Simulation summary

Within HSE06+D3(BJ)-ATM, Nb2Br7Cl [Cm] (remark: doubtful: it includes the strain energy of another functional's geometry) is found to have an energy of mixing from NbCl4 and NbBr4 in the C2/m structure of 7.596 meV/atom.